First-principles data

1. gas-phase reaction PMe2(hmds) → PMe2 + hmds, hmds: bis(trimethylsilyl)amido: PBE0-D3(BJ) P-N distance to the leaving ligand in the reactant 1.724 Å, total Wiberg-Mayer bond order to the leaving ligand 0.92, relaxed force constant of the bond that breaks 344 N/m, Bader charge on the leaving ligand in the reactant -0.70 e, electronic dissociation energy to unrelaxed fragments 359 kJ/mol
2. SiCl4 adsorbed on bare Cu(100), coverage 0.99 per nm², reacted: split into SiCl3 (on Cu) and Cl (on Cu), 1 Si-Cl bond opened: r2SCAN+rVV10 (remark: this method missed its lab check; other products may be lower) reactive adsorption energy from the gas (negative if exothermic) -1.98 eV
3. elementary step AlH2(CH3)* → AlH2* + CH3* on IrAl(110) with mixed Al/Ir termination: rev-vdW-DF2 (remark: this method puts whole depositions too far uphill; a bond is so stretched that an adsorbate may be little more than its pieces) reaction energy (each species adsorbed separately) 0.71 eV
4. Si3H8 adsorbed on the Cp-precovered, Ni/Si-terminated NiSi(111) surface (1.9 Cp/nm²), surface cell area 1.54 nm²: rev-vdW-DF2 net Bader charge on the adsorbate -0.06 e, work function change on adsorption 0.25 eV, highest harmonic wavenumber of the adsorbate 2152 cm-1
5. MoSi2 in I4/mmm, Ta migration by the interstitial mechanism: RPBE on r2SCAN geometries (remark: not checked against measurements; may not be converged with the cell's size) solution energy at the highest saddle (against bulk Ta) 8.59 eV
6. cubic RhSi in P213, chlorine displaced off-center from the rhodium lattice site: r2SCAN + defect scattering theory (remark: not checked against measurements; only the initial slope, as a whole at.% may add far less) residual resistivity in the dilute limit 599 μΩ cm per at.%
7. loss of one I atom from adsorbed MoI3 to the Mo(321) surface, leaving MoI2* and I*: harmonic transition-state theory on optB88-vdW//rev-vdW-DF2 (remark: the same calculation in rev-vdW-DF2 missed its lab check on barriers; a bond is so stretched that an adsorbate may be little more than its pieces) log10 of the forward rate constant in s⁻¹ (200 °C) 11.5, log10 of the forward rate constant in s⁻¹ (300 °C) 11.6, log10 of the forward rate constant in s⁻¹ (400 °C) 11.7
8. near-interface oxygen vacancy in a-HfO2/a-In2O3, site with 2 Hf and 2 In neighbors in amorphous In2O3, 0.3 Å away from interface 2: HSE06 (remark: one site in one model) net spin moment (charge state 0) 0.00 μB, shortest distance across the vacancy, In-In (charge state 0) 3.00 Å
9. Hf(OMe)4 adsorbed on dried amorphous SiO2, with strained, exposed Si and 1.4 free OH per nm², not dissociated, surface concentration 0.69E14 cm-2: HSE06-D3//r2SCAN+rVV10 (remark: the same calculation in r2SCAN+rVV10 missed its lab check; one small patch, and a learned potential made the glass; counts from the monomer, though the vapour can be largely dimers; the surface is metastable, as it has a lower form; at best metastable, as a reacted form is lower in r2SCAN+rVV10) adsorption energy (negative if bound) -3.01 eV
10. the gas-phase reaction Zr(NEt2)4 + HF → ZrF(NEt2)3 + HNEt2: ωB97M-V//PBE0-D3(BJ) (remark: not checked against measurements; the reactants first form a complex; the barrier from the reactants' complex may be much higher) activation enthalpy at 298 K (one step, from separated reactants) -42.6 kJ/mol, Gibbs energy of activation at 298 K and 1 bar (one step, from separated reactants) 4 kJ/mol, Gibbs energy of activation at 500 K and 1 bar (one step, from separated reactants) 37 kJ/mol, Gibbs energy of activation at 700 K and 1 bar (one step, from separated reactants) 70 kJ/mol
11. L12 Al3Li: TASK (remark: not checked against measurements) product ρλ of resistivity and mean free path (constant mean free path) 8.71 ×10⁻¹⁶ Ω m²
12. single gas-phase pair of neutral N and Xe atoms, lowest-lying state found, taken as positive with the positive pole at Xe: scalar-relativistic r2SCAN dipole moment (0.5 Å apart) 2.88 D, dipole moment (0.6 Å apart) 0.86 D, dipole moment (0.7 Å apart) -3.34 D, dipole moment (0.8 Å apart) -2.27 D, dipole moment (0.9 Å apart) -1.86 D, dipole moment (1 Å apart) 0.54 D
13. Σ5 (001) twist grain boundary in fluorite NiSi2: r2SCAN (remark: a lower structure may exist) shortest Ni-Ni distance 2.60 Å, shortest Ni-Si distance 2.24 Å, shortest Si-Si distance 2.45 Å
14. aqueous exchange reaction with reactants H3PO4 + Si(OH)3(OGe(OH)3) and products Si(OH)3(OP(O)(OH)2) + Ge(OH)4, 1 M in pure H2O, no dissociation, no explicit solvent waters: DLPNO-CCSD(T)/CBS//B3LYP-D4 plus ωB97M-V/SMD solvation (remark: checked against only a few measurements) Gibbs energy of reaction at 25 °C 1.5 kJ/mol
15. otherwise H-covered 4H-SiC(0001) with bilayer steps, reaction C2H2(g) → C2H2* (addition to dangling bonds; one C atom bonds to the bare site) at a bare C atom at a step's edge, a neighbouring C bears H, 2.62 nm² cell: ωB97M-V//r2SCAN+rVV10 with a CCSD(T) cluster correction (remark: not checked against measurements) adsorption energy before reaction (negative if bound) -0.23 eV, reaction energy (from the separated reactants to the product) -0.85 eV
16. Cl at the coincidence interface of Rh(111) with Si-terminated 3C-SiC(111), one solute atom per 0.75 nm², matched at 4:3 surface cells, rotated by 30°, SiC strained by 0.7% and 0.7%: RPBE (remark: not checked against measurements; an idealized interface, with no sites tried inside the SiC) segregation energy from a substitutional site in bulk Rh (negative if bound) (most stable site) -1.06 eV
17. gaseous NbCl4(NH3), name: amminetetrachloroniobium: ωB97M-V//ωB97X-D3(BJ) (remark: not checked against measurements) adiabatic electron affinity 2.40 eV
18. free-standing (111) slab of polar orthorhombic (Pca21) HfO2 with 8 cation layers, polarization along c, 1 OH⁻ adsorbed on the positive surface and 1 H⁺ on the negative surface per 45 Å² cell: r2SCAN+rVV10 (remark: not checked against measurements; sensitive to the arrangement of H) vacuum level at the polarization's positive face minus that at its negative face 0.70 eV, change in ionisation energy from the bare film (from the bulk band edge, mean of both faces) -0.64 eV
19. N on O's site near the interface of amorphous SiO2 on amorphous InGaZnO4 (model 2), 1.5 Å into the amorphous InGaZnO4 from interface 1: HISS (remark: one site in one model; shallow levels aren't counted) stable charge with the Fermi level at the VBM of amorphous InGaZnO4 3 e, stable charge with the Fermi level at the CBM of amorphous InGaZnO4 0.00 e
20. the Si-terminated fluorite CoSi2(111) / 14.7 O atoms per nm² / Si-terminated fluorite CoSi2(111) junction, listed from the bottom up, close-packed rows parallel, the two leads twinned: r2SCAN + Landauer transport (remark: this method missed its lab check on sharp joins of pure metals; an idealized interface) specific resistance 52.8 fΩ m², mean electron reflection probability 97.8 %, Landauer conductance per area 0.01851 ×10¹⁵ S/m²
21. bare TiN(100) surface, reaction [C4H7O]* + Ru(tmm)(CO)3 → [C4H7O]Ru(tmm)(CO)2* + CO (Ru(tmm)(CO)3 = tricarbonyl(trimethylenemethane)ruthenium) at a full inhibitor layer of butanal (bound by butanal → C4H7O* + ½ H2; 5.6 per nm²), in-plane cell area 1.78 nm², pressure of the gas 10 Pa: transition-state theory on r2SCAN+rVV10 (remark: not checked against measurements; an unconfirmed saddle; with estimated vibrations) log10 of the reverse rate constant in s⁻¹ (250 °C) 9.2, log10 of the reaction probability per collision (250 °C) -29.9
22. gas-phase dissociative electron attachment e⁻ + GaMe2(SiMe3) → GaMe2 + SiMe3⁻: ωB97M-V//ωB97X-D3(BJ) (remark: not checked against measurements) thermochemical threshold energy at 0 K 2.05 eV
23. gas-phase dissociative electron attachment e⁻ + C5Me5H → C5Me5⁻ + H, parent molecule: pentamethylcyclopentadiene: B2GP-PLYP-D3(BJ)//ωB97X-D3(BJ) (remark: not checked against measurements) thermochemical threshold energy at 0 K 1.96 eV
24. P21/c-phase ZrO2 doped with calcium (3.12% of cations), with oxygen vacancies on 1.56% of oxygen sites for charge compensation and on another 1.56% without compensation, stress-free, Zr31CaO62 SQS supercell, one configuration: HSE06 (remark: not checked against measurements) mean static permittivity (at fixed strain) 19.2, mean optical permittivity 4.62, lowest principal static permittivity (at fixed strain) 16.3, middle principal static permittivity (at fixed strain) 19.9, highest principal static permittivity (at fixed strain) 21.3
25. gaseous MoMeCl⁺, quartet, cation of: chloro(methyl)molybdenum: ωB97X-D3(BJ) Hirshfeld charge on the Mo atom 1.00 e, Hirshfeld charge on the methyl ligand 0.05 e, Hirshfeld charge on the Cl atom -0.05 e, Hirshfeld spin population on the Mo atom 2.81, Hirshfeld spin population on the methyl ligand 0.04, Hirshfeld spin population on the Cl atom 0.14
26. the reaction TaCpN* → TaN* + (Cp)* on N-terminated ε-TaN(10-11): rev-vdW-DF2 (remark: this method puts whole depositions too far uphill) reaction energy (each species adsorbed separately) 0.73 eV
27. amorphous In-Ga-Zn oxide (In:Ga:Zn = 3:1:1), Zn atom (bonded to 5 O; to 4 O without the defect; 3.63 Å from the defect) at an O vacancy (charge 0; the missing O was bonded to 3 In and 1 Ga; nearest metals Ga at 1.6 Å, In at 1.8 Å, In at 2.4 Å, In at 2.7 Å and In at 3.4 Å): r2SCAN (remark: such values missed their lab check; a learned potential made the glass) quadrupole coupling C_Q of ⁶⁷Zn 25.5 MHz, field-gradient asymmetry η 0.71
28. H2 on CO/Ru(0001) at a precoverage of 9.8 CO/nm², surface cell area 1.02 nm²: RPBE//rev-vdW-DF2 (remark: the same calculation in rev-vdW-DF2 missed its lab check on clean surfaces) adsorption energy (negative if bound) 0.03 eV
29. amorphous In-Ga-Zn-O (In:Ga:Zn = 1:3:2), Ga atom (bonded to 4 O at 1.81 to 1.95 Å), defect-free, melt-quenched sample 3: r2SCAN (remark: such values missed their lab check; a learned potential made the glass) quadrupole coupling C_Q of ⁷¹Ga -28.3 MHz, field-gradient asymmetry η 0.63
30. V_O–S complex near the a-HfO2/a-InGa3Zn2O8 interface, within non-crystalline HfO2, 0.2 Å from interface no. 1: HISS (remark: one site in one model; shallow levels aren't counted; includes a wider rearrangement of the stack) stable charge with the Fermi level at the VBM of amorphous InGa3Zn2O8 4 e, stable charge with the Fermi level at the CBM of amorphous InGa3Zn2O8 0.00 e
31. CO adsorbed on C54-TiSi2(111) with Si termination: detailed balance with unit sticking on r2SCAN+rVV10//rev-vdW-DF2 (remark: the same calculation in rev-vdW-DF2 missed its lab check on binding energies) log10 of the desorption rate constant in s⁻¹ (200 °C) 1.9, log10 of the desorption rate constant in s⁻¹ (300 °C) 4.3, log10 of the desorption rate constant in s⁻¹ (400 °C) 5.9
32. R3m InGaZnO4 with Al substituted for 6.25% of the Zn atoms (7.7×10²⁰ cm⁻³), ordered uncharged dopants in a crystal with separate gallium and zinc layers, r2SCAN-optimized lattice of the undoped material, spin-orbit effects ignored: r2SCAN (remark: not checked against measurements) shift of the valence band edge on doping (aligned at the host's cores) -0.059 eV, spectral weight kept by the valence band edge 85 %, share of the valence band edge on Al 0.1 %, shift of the conduction band edge on doping (aligned at the host's cores) -0.027 eV, spectral weight kept by the conduction band edge 100 %, share of the conduction band edge on Al 0.4 %